Formula, System, Functional, Remark, Result
"thermal ALD of RuAl on Al-terminated RuAl(100) from Ru(acac)2(CO)2, then Al(CH3)3", "doses: 10 Pa for 2 s then 100 Pa for 10 s, with 5 s purges, acac: acetylacetonate", a mean-field microkinetic model on RPBE//rev-vdW-DF2 (worse than guessing on published processes), "this model missed its lab check; the model has no sink for the precursor's carbon, so any that stays limits growth; saturation is unsure, as dense layers rebuild the surface; no growth of RuAl, with solid Al2O3 favoured; that may be false, as this functional puts deposition too far uphill", net Al gain per ALD cycle at a substrate temperature of 200 °C 0.00 atoms/nm²; net Ru gain per ALD cycle at a substrate temperature of 200 °C 0.00 atoms/nm²
"thermal ALD of CoAl on Al/Co-terminated CoAl(110) from Co(Me-amd)2, then Al(CH3CH(CH2)CH3)3", "doses: 10 Pa for 2 s then 100 Pa for 10 s, with 5 s purges, Me-amd: N,N'-dimethylacetamidinate", a mean-field microkinetic model on optB88-vdW//rev-vdW-DF2 (worse than guessing on published processes), "this model missed its lab check; the model has no sink for the precursor's carbon, so any that stays limits growth; no growth of CoAl, with solid C favoured; that may be false, as this functional puts deposition too far uphill", net Al gain per ALD cycle at a substrate temperature of 200 °C 0.00 atoms/nm²; net Co gain per ALD cycle at a substrate temperature of 200 °C 0.00 atoms/nm²; net Al gain per ALD cycle at a substrate temperature of 300 °C 0.00 atoms/nm²; net Co gain per ALD cycle at a substrate temperature of 300 °C 0.00 atoms/nm²; net Al gain per ALD cycle at a substrate temperature of 400 °C 0.00 atoms/nm²; net Co gain per ALD cycle at a substrate temperature of 400 °C 0.00 atoms/nm²